Formula & System & Theory & Remark & Energy of the segregated solute minus that of the solute on a substitutional site in bulk Ir [eV] \\
\hline
fcc Ir Σ3(112)[11̄0] symmetrical tilt grain boundary with O solute & solute on the most highly compressed Ir site, 0.72 nm² of boundary per solute atom & r2SCAN meta-GGA & this method missed its lab check; the solute relaxes over 1 Å off that site & 0.10 \\